DFT results

PBEsol, harmonic predicts that Cu1 K1 La2 S3 Te1 (space group Cmcm, orthorhombic) has a PBEsol frequency of the softest cell-doubling mode (negative values denote imaginary modes) of 10 1/cm, a highest Γ-point phonon frequency without LO-TO splitting (PBEsol) of 297 1/cm, an ω_max (PBEsol phonons) of 305 1/cm and a lowest zone-centre optic phonon wavenumber calculated with PBEsol (negative when imaginary) of -7 1/cm.